Al(OH)3 (P1): theory against experiment

### Density
| source | value | notes |
|---|---|---|
| r²SCAN+rVV10 | 2.52 g/cm³ | calculated |
| r²SCAN+D4 | 2.51 g/cm³ | calculated |
| measured | 2.42 g/cm³ | nordstrandite |